Simulation summary

BaSr$_2$SbN in P4/mmm, tetragonal; r²SCAN+rVV10; nearest neighbours (Sr–N) 2.61 Å; nearest neighbours (Ba–N) 2.71 Å; nearest neighbours (Ba–Sb) 3.68 Å
Pd4Au3Zn2 in C2/m; r2SCAN meta-GGA; nearest neighbours (Pd–Zn) 2.70 Å; nearest neighbours (Pd–Au) 2.76 Å
Ta$_2$NbPt in P4$_2$/mmc, tetragonal; r2SCAN meta-GGA; nearest neighbours (Nb–Nb) 2.56 Å; nearest neighbours (Ta–Ta) 2.58 Å; nearest neighbours (Ta–Pt) 2.87 Å
BaIrAl4 in Pmma; r2SCAN meta-GGA; nearest neighbours (Ir–Al) 2.37 Å; nearest neighbours (Ba–Ir) 3.39 Å
Ba2Ag5Al5 in Amm2; r2SCAN meta-GGA; nearest neighbours (Ag–Al) 2.64 Å; nearest neighbours (Ba–Ag) 3.45 Å
Zr$_2$CuGa$_3$ in Cm, monoclinic; r2SCAN meta-GGA; nearest neighbours (Cu–Ga) 2.38 Å; nearest neighbours (Ga–Ga) 2.50 Å; nearest neighbours (Zr–Ga) 2.85 Å
Zr$_5$Cd$_3$ in P4/mmm, tetragonal; r2SCAN meta-GGA; nearest neighbours (Zr–Cd) 3.12 Å; nearest neighbours (Cd–Cd) 3.13 Å; nearest neighbours (Zr–Zr) 3.13 Å
Ba$_2$NiIrIn$_4$ in Amm2, orthorhombic; r2SCAN meta-GGA; nearest neighbours (Ni–In) 2.71 Å; nearest neighbours (Ir–In) 2.79 Å; nearest neighbours (Ba–Ni) 3.13 Å; nearest neighbours (Ba–Ir) 3.15 Å